1. m-HfO$_{2}$, nitrogen-scandium pair ($\mathrm{N_{O}}$–$\mathrm{Sc_{Hf}}$), defect charge -1, S = 1/2, O position (4 × Hf, d$_{avg}$ = 2.20 Å), ~C1 point symmetry: DD-PBE0 on HSE06 geometries (remark: this charge is never the stable one) total spin population on the Hf atoms -0.01 electrons, total spin population on the N atoms 0.80 electrons, total spin population on the O atoms 0.19 electrons, total spin population on the Sc atoms 0.03 electrons